decomposition of adsorbed Al(iPr-amd)Cl2 to adsorbed AlCl2 and adsorbed N,N'-diisopropylacetamidinate on the CoAl(110) surface terminated by both aluminum and cobalt, iPr-amd: N,N'-diisopropylacetamidinate; harmonic transition-state theory on RPBE//rev-vdW-DF2; lg(k_rev/s⁻¹) at 300 °C, site-normalised, unit coverages: 11.5; log10 of the reactive sticking coefficient at 300 °C: -17.2
F-terminated Si(100)-(2×1) (one F per dimer atom), C atom (in C7H5CoO2; bonded to O and Co, and to Si of the surface) of reacted CoCp(CO)2 (inserted into a surface Si-Si bond), adsorbed at an areal density of 0.85/nm²; r2SCAN ΔSCF on r2SCAN+rVV10 geometries (remark: not checked against measurements; other products may be lower); core-level C 1s binding-energy shift (relative to C bonded to O and Co in gaseous CoCp(CO)2): -2.14 eV; initial-state part of the C 1s shift (relative to C bonded to O and Co in gaseous CoCp(CO)2): 0.61 eV; final-state (screening) part of the C 1s shift (relative to C bonded to O and Co in gaseous CoCp(CO)2): -2.75 eV
ZnO (wurtzite), Ca content 8.33% of cation sites, (0001) film, biaxial strain ε = 0%, one quasi-random cation arrangement in a Zn44Ca4O48 cell; HSE06 on r2SCAN+rVV10 geometries (remark: this method missed its lab check); computed VBM–CBM gap (counting any defect levels): 2.78 eV
gaseous TiF(OH)⁻, anion of: fluoro(hydroxo)titanium; ωB97M-V//ωB97X-D3(BJ); ground-state multiplicity: 2
non-crystalline Si3N4 with 4.3 surface NH2 and 4.3 surface NH per square nanometer, reaction Mo(CO)6 → MoC6O6(NH2)* (in which the surface's Si-N bond parts, with what it took from the surface in brackets) at a full inhibitor layer of butylamine (bound by BuNH2 → C4H11N*; 1.7 per nm²), cell footprint 1.16 nm²; r2SCAN+rVV10 (remark: not checked against measurements; its edge-sharing tetrahedra may be unusually reactive; one patch of a glass that a learned potential made; the slab has a lower form); apparent barrier (transition state vs. separated reactants): 0.42 eV; E_TS − E_IS, with the adsorbed state as initial state (IS): 1.01 eV; shift of the transition-state energy by the inhibitor, inhibited less uninhibited surface, each at its best site: -0.57 eV; final-state energy with products adsorbed, relative to reactants at infinite separation: -0.74 eV
gaseous Zr(MeCp)Me, name: methyl(methylcyclopentadienyl)zirconium; B2GP-PLYP-D3(BJ)//ωB97X-D3(BJ) (remark: not checked against measurements; a ground state's spin is unsure); EA_adiab: 0.36 eV; anion vertical electron detachment energy (VEDE): 0.43 eV
an isolated pair of neutral Sc and Hf atoms, lowest electronic state found, relative to the separate atoms; scalar-relativistic r2SCAN (remark: not checked against measurements); interaction potential at an internuclear distance of 0.3 Å: 8568.1 eV; interaction potential at an internuclear distance of 0.35 Å: 5707.3 eV; interaction potential at an internuclear distance of 0.4 Å: 3904.1 eV; interaction potential at an internuclear distance of 0.45 Å: 2717.3 eV; interaction potential at an internuclear distance of 0.5 Å: 1937.3 eV; interaction potential at an internuclear distance of 0.6 Å: 1056.9 eV
interstitial O atom in the vicinity of the a-Al2O3/a-InGaZnO4 interface, amorphous InGaZnO4 layer, 1.5 Å away from interface 1, bonded to 1 oxygen when the charge is +2, and to 1 aluminum and 1 gallium when it is -2, Fermi level at the top of the valence band of amorphous InGaZnO4, with respect to O2 molecules; r²SCAN (remark: one site in one model; includes a wider rearrangement of the stack; not converged with the cell's size; not checked against measurements); formation energy for a defect charge of +1: 0.47 eV
the intermediate in the aqueous cleavage of the Si-Si bond of SiH2(OH)-Si(SiH3)3 (a cluster model of silicon) by water, 3 further explicit waters, in pure water, direct path with no adduct; at this point: with the bond broken and a new group on the center; ωB97M-V/SMD//B3LYP-D4; intrinsic atomic orbital partial charge on the central silicon atom: 1.38 e; leaving-silicon IAO charge: -0.56 e
adatom of H on free-standing monolayer WSe2 (2H) under 4% biaxial tension; r2SCAN+rVV10 (remark: depends on the cell's size; the same atoms are lower as another defect; such values missed their lab check); (0/+) charge transition level above the VBM: 0.61 eV; (0/+) charge transition level below the CBM: 0.51 eV; position of the +1/0 defect transition level relative to E_vac: -4.79 eV; (-/0) charge transition level above the VBM: 1.28 eV; (-/0) charge transition level below the CBM: -0.17 eV; position of the 0/-1 defect transition level relative to E_vac: -4.12 eV
isolated Cu adatom on Ru(0001) under 1.5% biaxial compressive strain; GGA-PBEsol (remark: the same calculation in r2SCAN+rVV10 missed its lab check on metal adatoms); E_ads (vs. isolated atom, negative = bound): -3.591 eV
methylated amorphous SiO2 with 2.8 Si-CH3/nm² and 1.4 OH/nm² (model of SiOCH), reaction CF3COOH → C2HO2F3(CH3)* (in which the surface's Si-C bond parts, with what it took from the surface in brackets), cell footprint 1.45 nm²; optB88-vdW//r2SCAN+rVV10 (remark: r2SCAN+rVV10 missed its lab check on barriers; one patch of a glass that a learned potential made; the slab may have a lower form); E_TS − E_IS, with the adsorbed state as initial state (IS): 2.78 eV; apparent barrier (transition state vs. separated reactants): 1.90 eV
amorphous InGaZnO4, In atom (bonded to 5 O; to 6 O without the defect; 2.40 Å from the defect) at an O vacancy (charge 0; the missing O was bonded to 2 In and 2 Zn; nearest metals In at 1.7 Å, Zn at 1.8 Å, In at 2.4 Å, Ga at 3.0 Å and Zn at 3.5 Å); HSE06 on r2SCAN geometries (remark: such values missed their lab check, which had only other elements; a learned potential made the glass; includes a lasting rearrangement of the glass); ¹¹⁵In quadrupole coupling C_Q (eQV_zz/h): 204 MHz
(314) twin boundary in MoSi2 with the C11b structure; r²SCAN (remark: not checked against measurements); work of separation into two free surfaces: 2.91 J m⁻²
the gas-phase dissociative electron attachment e⁻ + TiF4(py) → TiF3(py) + F⁻, py: pyridine; r2SCAN-D4//ωB97X-D3(BJ) (remark: not checked against measurements); 0 K thermochemical threshold energy: 2.34 eV
bare α-Al2O3(0001) slab, band of the umbrella of CH3 bonded to Si (3 modes per cell) at the reacting site after the step SiMe3(NMe2) → SiMe3* + NMe2*, cell covering 1.4 square nanometres; GGA-PBEsol (remark: not checked against measurements; the product may have lower forms; rough, from few k-points); absolute IR intensity A per cell (E ∥ surface, both directions summed): 170 km/mol
SiI4/Cu(111), clean surface, coverage 1.14 per nm², reacted: split into SiI (on Cu) and 3 × I (on Cu), 3 I-Si bonds opened; vdW-DF2 (remark: the same calculation in r2SCAN+rVV10 missed its lab check); energy change on reactive adsorption of the gas-phase molecule (negative if exothermic): -2.37 eV
fluorinated monoclinic HfO2(-111) surface (18.3 F/nm²), N atom (bonded to 2 C and Si, and to Hf of the surface; one of 2 alike) of intact adsorbed SiMe2(NMe2)2, adsorbed at an areal density of 0.76/nm²; PBEsol ΔSCF on r2SCAN+rVV10 geometries (remark: its lab check passed, but had no case like this; the surface is metastable, as it has a lower form; a bond of the surface opens); N 1s XPS binding energy referred to the vacuum level of the surface before adsorption and calibrated to a single measured peak: 406.63 eV
a stack of MoSe2, MoSe2 and WSe2 (bottom to top) in AbA CaC AcA stacking, sites lettered from the bottom, anions in capitals, strained to a common lattice; rev-vdW-DF2 with spin-orbit coupling (remark: not checked against measurements); layer-resolved CBM weight (layer 2, numbered bottom to top): 57 %; layer-resolved CBM weight (layer 3, numbered bottom to top): 17 %
4H-SiC (space group P63mc), interstitial Rh, net spin 1 μB at charge 0 and 0 μB at charge -1; HSE (remark: other motions may carry the capture; the carrier changes its orbital on the way; such barriers missed their lab check, and real ones can be far lower); Marcus barrier height for electron trapping at the defect with charge 0: 0.25 eV
a free-standing (111) film of 5 cation layers cut from polar orthorhombic (Pca21) Hf0.5Zr0.5O2, polar axis c, Hf and Zr in alternate planes, at +1.5% biaxial strain, bare; r2SCAN+rVV10 (remark: this method missed its lab check); cation layer 1–2 spacing change vs. bulk (layer 1 at the positive polar face): -1.6 %; cation layer 2–3 spacing change vs. bulk (layer 1 at the positive polar face): 0.4 %; cation layer 3–4 spacing change vs. bulk (layer 1 at the positive polar face): -0.1 %; cation layer 4–5 spacing change vs. bulk (layer 1 at the positive polar face): -0.6 %
F⁻-mediated splitting of Ge(SiH3)2F-SiH3 (SiGe model cluster) at its Ge–Si bond under aqueous conditions, 1 M etchant, +3 explicit H2O, direct reaction, no adduct formed; PBE0-D3(BJ)/SMD//B3LYP-D4 (remark: this method missed its lab check; the change with temperature is unreliable; ωB97M-V's barriers for Ge and SiGe are far above those from measured etch rates); log10(k_Eyring/s⁻¹) per bond at 80 °C with 1 mol/L etchant: -11.2
oxidative attack of H2O2 on the Ga–As bond of the Ga(OH)2(H2O)–AsH2 cluster model of GaAs in water, no further explicit waters, etchant at 1 mol/L, an alternative to the lowest path found, multistep oxidation; DLPNO-CCSD(T)/CBS//B3LYP-D4 plus ωB97M-V/SMD solvation (remark: this method missed its lab check; the metal has fewer neighbors than in many solids, so may react far more easily than its film; the metal may hold too few waters; ωB97M-V's barriers on metals are below measured ones); ΔG‡ at 25 °C (maximum rise in G from the reactants or any prior minimum): 100.9 kJ mol⁻¹
splitting of CH2OH* into CH2* + OH* on the mixed hafnium/nitrogen-terminated HfN(100) surface; rev-vdW-DF2 (remark: the program warned about an electronic state); carbon-oxygen distance in the activated complex (bond being broken): 2.03 Å; rigid-slab imaginary frequency at the first-order saddle point, given as a positive number: 414 cm^-1; q_ads(TS), net Bader charge: -0.93 e; ZPE correction to the forward barrier: -0.10 eV